Computed values

DLPNO-CCSD(T)/CBS//B3LYP-D4 plus ωB97M-V/SMD solvation gives the Si–H bond-breaking reaction of SiHF2-H with HF in water (3 further explicit waters, etchant at 1 mol/L, associative path) (remark: this method missed its lab check) a ΔG‡(25 °C, largest rise from reactants or any earlier minimum) of 60.9 kJ mol⁻¹ and a decadic logarithm of the Eyring–Polanyi rate per bond in s⁻¹ at 25 °C with etchant at 1 mol dm⁻³ of 2.1. LC-ωPBE-D3(BJ)/SMD//B3LYP-D4 gives water attack on Si(CH3)3-OCH2CH3 with Si–O bond rupture under aqueous conditions (3 further explicit waters, in pure water, direct path with no adduct) (remark: this method missed its lab check) a ΔG‡(25 °C, largest rise from reactants or any earlier minimum) of 144.9 kJ mol⁻¹ and a log10 of the pseudo-first-order Eyring rate constant per bond in s⁻¹ at 25 °C in pure water of -12.6. ωB97M-V/SMD//B3LYP-D4 gives the aqueous cleavage of the Si-H bond of Si(SiH3)3-H (a cluster model of silicon) by NH3 (3 further explicit waters, etchant at 1 mol/L, direct path with no adduct) (remark: this method missed its lab check) a ΔG‡(25 °C, largest rise from reactants or any earlier minimum) of 161.5 kJ mol⁻¹, a decadic logarithm of the Eyring–Polanyi rate per bond in s⁻¹ at 25 °C with etchant at 1 mol dm⁻³ of -15.5 and a log_10 of the per-bond second-order Eyring rate constant (M⁻¹ s⁻¹) at 25 °C in the dilute limit of -15.5. LC-ωPBE-D3(BJ)/SMD//B3LYP-D4 gives the cleavage of the Si-N bond in Si(NH2)3-NH2 (a Si3N4 model cluster) by aqueous F⁻ (3 further explicit waters, etchant at 1 mol/L, associative path) (remark: this method missed its lab check; ωB97M-V's Si-N barriers are far below those from measured etch rates) a ΔG‡(25 °C, largest rise from reactants or any earlier minimum) of 80.7 kJ mol⁻¹ and a decadic logarithm of the Eyring–Polanyi rate per bond in s⁻¹ at 25 °C with etchant at 1 mol dm⁻³ of -1.3. r²SCAN-D4/SMD//B3LYP-D4 predicts that the aqueous oxidation of the Ge-Ge bond of GeH(SiH3)2-GeH3 (a cluster model of SiGe) by peracetic acid (3 further explicit waters, etchant at 1 mol/L, one-step oxidation) (remark: this method missed its lab check; B3LYP-D4 and ωB97M-V disagree, so the saddle may be misplaced; ωB97M-V's barriers for Ge and SiGe are far above those from measured etch rates) has a ΔG‡(25 °C, largest rise from reactants or any earlier minimum) of 98.5 kJ mol⁻¹ and a decadic logarithm of the Eyring–Polanyi rate per bond in s⁻¹ at 25 °C with etchant at 1 mol dm⁻³ of -4.5. ωB97M-V/C-PCM//B3LYP-D4 predicts that Ge–H bond cleavage in the germanium cluster model Ge(GeH3)F2-H by HF2⁻ in aqueous solution (3 further explicit waters, etchant at 1 mol/L, an alternative to the lowest path found, associative path) (remark: this method missed its lab check; rough, as a constrained structure stands in for a saddle; ωB97M-V's barriers for Ge and SiGe are far above those from measured etch rates) has a ΔG‡(25 °C, largest rise from reactants or any earlier minimum) of 120.4 kJ mol⁻¹. ωB97M-V/SMD//B3LYP-D4 gives the H3O⁺-promoted hydrolysis of the Si–N bond of the Si3N4 model cluster Si(NH2)(OH)2-N(SiH3)2 in water (3 further explicit waters, etchant at 1 mol/L, associative path) (remark: this method missed its lab check; ωB97M-V's Si-N barriers are far below those from measured etch rates) a ΔG‡(25 °C, largest rise from reactants or any earlier minimum) of 36.1 kJ mol⁻¹, a decadic logarithm of the Eyring–Polanyi rate per bond in s⁻¹ at 25 °C with etchant at 1 mol dm⁻³ of 6.5 and a log_10 of the per-bond second-order Eyring rate constant (M⁻¹ s⁻¹) at 25 °C in the dilute limit of 7.5. PBE0-D3(BJ)/SMD//B3LYP-D4 gives the aqueous cleavage of the Si-H bond of Si(SiH3)(NH2)(OH)-H (a cluster model of silicon with nitrogen) by HF (3 further explicit waters, etchant at 1 mol/L, associative path) (remark: this method missed its lab check; probably overstates the barrier, as another protonated group would leave first) an activation free energy at 25 °C (largest rise from the reactants or any earlier minimum, on or off the pathway) of 90.2 kJ mol⁻¹ and a decadic logarithm of the Eyring–Polanyi rate per bond in s⁻¹ at 25 °C with etchant at 1 mol dm⁻³ of -3.0. r²SCAN-D4/SMD//B3LYP-D4 gives the splitting of the Si–Si linkage in Si(SiH3)2(OH)-SiH3 (a molecular model of silicon) by the combined action of two HF in water (3 further explicit waters, etchant at 1 mol/L, its parts already together, associative path) (remark: this method missed its lab check) a ΔG‡(25 °C, largest rise from reactants or any earlier minimum) of 104.6 kJ mol⁻¹ and a log10 k (Eyring, per bond, k in s⁻¹, 25 °C, 1 M preassociated etchant) of -5.5. ωB97M-V/C-PCM//B3LYP-D4 predicts that the Si(NHSiH3)2(NH2)-NH2 + HF reaction in water (Si–N bond breaking, silicon nitride cluster model) (3 further explicit waters, etchant at 1 mol/L, associative path) (remark: this method missed its lab check; ωB97M-V's Si-N barriers are far below those from measured etch rates) has a ΔG‡(25 °C, largest rise from reactants or any earlier minimum) of 26.2 kJ mol⁻¹ and a decadic logarithm of the Eyring–Polanyi rate per bond in s⁻¹ at 25 °C with etchant at 1 mol dm⁻³ of 8.2. PBE0-D3(BJ)/SMD//B3LYP-D4 predicts that the aqueous oxidation of the Si-H bond of SiH3-H by peracetic acid (3 further explicit waters, etchant at 1 mol/L, one-step oxidation) (remark: this method missed its lab check) has a ΔG‡(25 °C, largest rise from reactants or any earlier minimum) of 118.4 kJ mol⁻¹ and a decadic logarithm of the Eyring–Polanyi rate per bond in s⁻¹ at 25 °C with etchant at 1 mol dm⁻³ of -8.0. PBE0-D3(BJ)/SMD//B3LYP-D4 predicts that aqueous-phase oxidative attack of H2O2 on the Ge–Ge bond of a GeH(GeH3)F-GeH3 cluster representing germanium (3 further explicit waters, etchant at 1 mol/L, multistep oxidation) (remark: this method missed its lab check; ωB97M-V's barriers for Ge and SiGe are far above those from measured etch rates) has a ΔG‡(25 °C, largest rise from reactants or any earlier minimum) of 120.4 kJ mol⁻¹ and a decadic logarithm of the Eyring–Polanyi rate per bond in s⁻¹ at 25 °C with etchant at 1 mol dm⁻³ of -8.3. ωB97M-V/C-PCM//B3LYP-D4 predicts that Si-O bond breaking (Zr silicate cluster: Si(OH)3-OZr(OH)3, attacking species: H2O, solvent: water) (3 further explicit waters, in pure water, an alternative to the lowest path found, associative path) (remark: this method missed its lab check; the metal has fewer neighbors than in many solids, so may react far more easily than its film; the metal may hold too few waters; forms with a further bridge, which can be much lower, were left out) has a ΔG‡(25 °C, largest rise from reactants or any earlier minimum) of 89.6 kJ mol⁻¹. PBE0-D3(BJ)/SMD//B3LYP-D4 gives the aqueous cleavage of the Ga-O bond of [Ga(OH)3-OSi(OH)3]⁻ (a cluster model of a silicate of Ga) by F⁻ (3 further explicit waters, etchant at 1 mol/L, a path on which the metal first binds the new group) (remark: this method missed its lab check; continuum solvation is poor at so high a charge; the metal has fewer neighbors than in many solids, so may react far more easily than its film; the metal may hold too few waters; ωB97M-V's barriers on metals are below measured ones; forms with a further bridge, which can be much lower, were left out) a ΔG‡(25 °C, largest rise from reactants or any earlier minimum) of 59.1 kJ mol⁻¹ and a decadic logarithm of the Eyring–Polanyi rate per bond in s⁻¹ at 25 °C with etchant at 1 mol dm⁻³ of 2.4. ωB97M-V/SMD//B3LYP-D4 gives the aqueous cleavage of the Si-O bond of Si(OSiH3)2(OH)-OSiH3 (a cluster model of SiO2) by HF with acetic acid (3 further explicit waters, etchant at 1 mol/L, its parts already together, an alternative to the lowest path found, associative path) (remark: this method missed its lab check) a ΔG‡(25 °C, largest rise from reactants or any earlier minimum) of 50.1 kJ mol⁻¹. ωB97M-V/SMD//B3LYP-D4 predicts that aqueous-phase Si–N bond cleavage by H2O, aided by H3PO4, in the SiO_xN_y model cluster Si(OSiH3)3-NHSiH3 (3 further explicit waters, etchant at 1 mol/L, associative path) (remark: this method missed its lab check; ωB97M-V's Si-N barriers are far below those from measured etch rates) has a ΔG‡(25 °C, largest rise from reactants or any earlier minimum) of 61.8 kJ mol⁻¹, a decadic logarithm of the Eyring–Polanyi rate per bond in s⁻¹ at 25 °C with etchant at 1 mol dm⁻³ of 2.0 and a log_10 of the per-bond second-order Eyring rate constant (M⁻¹ s⁻¹) at 25 °C in the dilute limit of 2.0. ωB97M-V/SMD//B3LYP-D4 predicts that Si-O cleavage by H3PO4(aq) in SiH(SiH3)2-OH (cluster model of Si) (3 further explicit waters, etchant at 1 mol/L, direct path with no adduct) (remark: this method missed its lab check) has a ΔG‡(25 °C, largest rise from reactants or any earlier minimum) of 58.1 kJ mol⁻¹, a decadic logarithm of the Eyring–Polanyi rate per bond in s⁻¹ at 25 °C with etchant at 1 mol dm⁻³ of 2.6 and a log_10 of the per-bond second-order Eyring rate constant (M⁻¹ s⁻¹) at 25 °C in the dilute limit of 2.6. PBE0-D3(BJ)/SMD//B3LYP-D4 gives the hydrolytic cleavage by H3O⁺(aq) of the Si–O bond in Si(NHSiH3)2(OH)-OSiH3 (a molecular model of SiO_xN_y) (3 further explicit waters, etchant at 1 mol/L, associative path) (remark: this method missed its lab check) a ΔG‡(25 °C, largest rise from reactants or any earlier minimum) of 65.8 kJ mol⁻¹ and a decadic logarithm of the Eyring–Polanyi rate per bond in s⁻¹ at 25 °C with etchant at 1 mol dm⁻³ of 1.3. LC-ωPBE-D3(BJ)/SMD//B3LYP-D4 gives the aqueous cleavage of the Si-O bond of Si(OSiH3)F2-OSiH3 (a cluster model of SiO2) by water (3 further explicit waters, in pure water, associative path) (remark: this method missed its lab check) a ΔG‡(25 °C, largest rise from reactants or any earlier minimum) of 47.8 kJ mol⁻¹ and a log10 of the pseudo-first-order Eyring rate constant per bond in s⁻¹ at 25 °C in pure water of 4.4. r²SCAN-D4/SMD//B3LYP-D4 predicts that Ge-H bond cleavage in Ge(SiH3)(OH)2-H (SiGe cluster model) by aqueous HF (3 further explicit waters, etchant at 1 mol/L, direct path with no adduct) (remark: this method missed its lab check; a lower path may exist; ωB97M-V's barriers for Ge and SiGe are far above those from measured etch rates) has a ΔG‡(25 °C, largest rise from reactants or any earlier minimum) of 88.5 kJ mol⁻¹ and a decadic logarithm of the Eyring–Polanyi rate per bond in s⁻¹ at 25 °C with etchant at 1 mol dm⁻³ of -2.7. ωB97M-V/SMD//B3LYP-D4 gives hydrolytic cleavage of the silicon–oxygen bond of the SiO2 model compound Si(OH)3-OSiF3 facilitated by aqueous H3PO4 (3 further explicit waters, etchant at 1 mol/L, an alternative to the lowest path found, associative path) (remark: this method missed its lab check) a ΔG‡(25 °C, largest rise from reactants or any earlier minimum) of 81.6 kJ mol⁻¹. ωB97M-V/SMD//B3LYP-D4 gives the aqueous oxidation of the Si-Si bond of Si(SiH3)2(OH)-SiH3 (a cluster model of silicon) by ClO⁻ (3 further explicit waters, etchant at 1 mol/L, multistep oxidation) (remark: this method missed its lab check) a ΔG‡(25 °C, largest rise from reactants or any earlier minimum) of 44.6 kJ mol⁻¹, a decadic logarithm of the Eyring–Polanyi rate per bond in s⁻¹ at 25 °C with etchant at 1 mol dm⁻³ of 5.0 and a log_10 of the per-bond second-order Eyring rate constant (M⁻¹ s⁻¹) at 25 °C in the dilute limit of 5.0. LC-ωPBE-D3(BJ)/SMD//B3LYP-D4 predicts that the oxidation of the In–P bond in the InP cluster model In(OH)2(H2O)-PH2 by H2O2 in aqueous solution (3 further explicit waters, etchant at 1 mol/L, multistep oxidation) (remark: this method missed its lab check; the metal has fewer neighbors than in many solids, so may react far more easily than its film; the metal may hold too few waters; ωB97M-V's barriers on metals are below measured ones) has a ΔG‡(25 °C, largest rise from reactants or any earlier minimum) of 145.0 kJ mol⁻¹ and a decadic logarithm of the Eyring–Polanyi rate per bond in s⁻¹ at 25 °C with etchant at 1 mol dm⁻³ of -12.6. ωB97M-V/SMD//B3LYP-D4 gives Zn-O bond cleavage in Zn(OH)(H2O)2-OIn(OH)2(H2O) (a cluster model for In, Ga, Zn or Sn oxides such as IGZO or ITO) by HF2⁻ in aqueous solution (3 further explicit waters, etchant at 1 mol/L, an alternative to the lowest path found, a path on which the metal first binds the new group) (remark: this method missed its lab check; the metal has fewer neighbors than in many solids, so may react far more easily than its film; the metal may hold too few waters; ωB97M-V's barriers on metals are below measured ones; forms with a further bridge, which can be much lower, were left out) a ΔG‡(25 °C, largest rise from reactants or any earlier minimum) of 43.3 kJ mol⁻¹.